Calculated properties

## Zr4GaSi (zirconium gallium silicide) (space group I422, No. 97)
GGA-PBEsol results
remark: without LO-TO splitting
ω_max(Γ): 315 1/cm

## Ag-Sn compound Ag4Sn (space group C2/m, No. 12)
rSCAN results
remark: doubtful
electronic DOS in a window of about ±0.2 eV centered on the Fermi energy: 0.248 states/eV per atom

## Ta2WMo6 (space group C2/m)
HSE12s results
theoretical band gap Eg: 0.00 eV

## RbCuF6 (rubidium copper fluoride) (space group R-3, No. 148)
B1WC results
V/N: 15.3 Å^3/atom

## Mg-Ir-Pt-Al compound Mg4IrPtAl2 (space group P-6m2, No. 187), ε_biax = +2% in the (0001) plane
HSE results
remark: doubtful
E_strained − E_unstrained: 10.04 meV/atom

## UNi2B2C (space group I4/mmm, No. 139)
N12 results
V/N: 10.4 Å^3/atom

## Cr4VN3 (chromium vanadium nitride) (space group P63/mmc, No. 194)
GGA-PBEsol results
formation energy per atom: -0.37 eV atom⁻¹

## Cu4InSn2Sb (copper indium tin antimonide) (space group I4/mmm, No. 139)
r2SCAN+rVV10 results
V/N: 19.2 Å^3/atom

## SrGeBr6 (space group Fm-3m)
SCAN results
V/N: 41.5 Å^3/atom

## C4H8N10O8 (space group P-1, No. 2), biaxially strained by +3% in the (001) plane, cell otherwise fixed
HSE06+D3(BJ) results
remark: doubtful
harmonic mean of the directional hole effective masses: 7.666 m_0

## LaIr2GaSi (lanthanum iridium gallium silicide) (space group I4mm, No. 107)
GGA-PBEsol results
electronic DOS in a window of about ±0.2 eV centered on the Fermi energy: 0.434 states/eV per atom
Voigt–Reuss–Hill shear modulus: 86.58 GPa
Hill-averaged Young's modulus: 217.7 GPa
elastic constant C11: 266.7 GPa
elastic constant C12: 112.2 GPa
elastic constant C13: 95.29 GPa

## Sc-Ru-In compound ScRuIn5 (space group P4/mmm, No. 123)
GGA-PBEsol results
wavenumber of the lowest-lying optical phonon at the Brillouin zone centre (negative if imaginary): 76.81 1/cm

## InAl3AsSb3 (space group Pmm2, No. 25), in the InAl3PSb3 lattice
GGA-PBEsol results
θD^el: 266.3 K

## In4Sb3Se (space group Pmm2, No. 25)
PET-OMat-S (machine-learned potential) results
remark: without LO-TO splitting
ω_max(Γ): 140 1/cm

## Bi2Sb2Te3 (space group R-3m, No. 166)
rVV10 results
V/N: 35.0 Å^3/atom

## CdZrN2 (space group I41/amd)
PET-MAD-S 1.6 (machine-learned potential) results
compression modulus: 174 GPa

## NaHSe (space group P4/nmm, No. 129)
optB88-vdW results
formation energy per atom: -0.68 eV atom⁻¹
lab value: NaHSe (II, R-3m): formation enthalpy = -27.8 kcal/mol, or -0.402 eV/atom

## Li9Mg2ZnO3 (lithium magnesium zinc oxide) (space group P-3m1, No. 164)
GGA-PBEsol results
electronic DOS in a window of about ±0.4 eV centered on the Fermi energy: 0.395 states/eV per atom

## Ba3Cd4Ge2 (barium cadmium germanide) (space group C2/m, No. 12)
GGA-PBEsol results
electronic DOS in a window of about ±0.2 eV centered on the Fermi energy: 0.502 states/eV per atom

## CS2 (space group Cmce, No. 64), under an applied pressure of 0.5 GPa
r2SCAN+D3(BJ) results
median optical excitation energy: 4.324 eV

## PbZnTe2 (lead zinc telluride) (space group R3m, No. 160), biaxially strained by +2% in the (0001) plane, cell otherwise fixed
r2SCAN+D3(BJ) results
remark: without LO-TO splitting
ω_max(Γ): 200 1/cm

## In2AlSe4 (indium aluminum selenide) (space group I-4, No. 82), ε_biax = -0.75% in the (001) plane
r²SCAN results
electronic DOS in a window of about ±0.2 eV centered on the Fermi energy: 0.331 states/eV per atom
E_strained − E_unstrained: 0.204 meV/atom
half-trace of the in-plane stress tensor (compression negative): -0.170 GPa

## PdO2F (space group C2221, No. 20), biaxially strained by +3% in the (010) plane, cell otherwise fixed
r2SCAN+SOC results
electronic DOS in a window of about ±0.2 eV centered on the Fermi energy: 0.513 states/eV per atom
E_strained − E_unstrained: 9.994 meV/atom
half-trace of the in-plane stress tensor (compression negative): 4.072 GPa

## Cs2RbIrO6 (cesium rubidium iridium oxide) (space group Fm-3m, No. 225)
TASK results
theoretical Eg (direct): 0.964 eV